- OsRbCsO4 (I-4), (100) facet, 6.6 Å thin film: mBEEF calculated bandgap 1.3 eV
- Al2CO (P-4m2), neutral Vac_{C}, cell size N_atoms = 32: DD-RSH-CAM (remark: doubtful) calculated widest band gap in the vicinity of the Fermi level 0.893 eV
- MoTi2Si2 (P4/mbm), neutral Vac_{Mo}, 40-atom supercell, referenced to the pure elements: LDA (remark: doubtful: it includes the strain energy of another functional's geometry) ΔEf 3.1 eV
- WCa2O5 (C2), (001) facet, 16.1 Å thin film: PBEsol valence band maximum below the vacuum level 5.3 eV
- CuNi2Co (P4/mmm): r2SCAN total magnetic moment per atom 0.8 Bohr magnetons per atom
- AlMoHf6 (C2/m), neutral Al_{Hf} (12-fold site), 32-atom supercell, referenced to the pure elements: mBEEF (remark: doubtful: it includes the strain energy of another functional's geometry) ΔEf -0.4 eV
- calcite-type FeBO3, Mn_{Fe}, site fraction 1/8: r2SCAN substitutional energy -0.9 eV
- Rh6Mg2C (Fm-3m), (111) facet, 4.5 Å thin film: r2SCAN WF 4.7 eV
- chalcopyrite AlCuTe2, Rh_{Al}, site fraction 1/8: r2SCAN calculated widest band gap in the vicinity of the Fermi level 0.980 eV, calculated energy separation between the highest filled and lowest empty states 0.000 eV; vs expt.: undoped AlCuTe2 (I-42d): band gap 2.06 eV (approximate)
- Ti2LaSrO6 (I-42m): v2-sregTM electronic density of states near the Fermi level (within about 0.4 eV) 0.293 states/eV per atom
- HgCd5Se3Te3 (P3m1), neutral Vac_{Te} (site 3 of 3), cell size N_atoms = 36: M11-L calculated widest band gap in the vicinity of the Fermi level 0.985 eV, calculated energy separation between the highest filled and lowest empty states 0.985 eV
- Al6Ti12CN5 (P-31m): PBEsol electronic density of states near the Fermi level (within about 0.4 eV) 0.440 states/eV per atom, ΔH_mix relative to Ti2AlN (P63/mmc) and Ti2AlC (P63/mmc) -4.924 meV/atom